{"compound": "Ag₂CuSn", "space_group": "Pmmm", "method": "HSE06", "remark": "doubtful: it relaxed to a cell whose proportions differ from the given one's by over 8%", "lowest optical phonon at the zone centre (negative if imaginary) [cm⁻¹]": 56.95}
{"compound": "cubic perovskite BaMoO3", "space_group": "Pm-3m", "system": "-2% uniaxial strain along [111]", "method": "PET-OMAD-S (machine-learned potential)", "energy relative to the unstrained cell [meV/atom]": 3.358, "uniaxial stress, positive in tension [GPa]": -4.172}
{"compound": "Mn₂AlGe", "space_group": "I4mm", "method": "optPBE-vdW", "mean Fermi velocity [10⁵ m/s]": 1.877}
{"compound": "ordered Mg₀.₆Zn₀.₄Se₀.₄Te₀.₆", "space_group": "Imm2", "method": "TASK", "mean electron mass [m_e]": 0.27}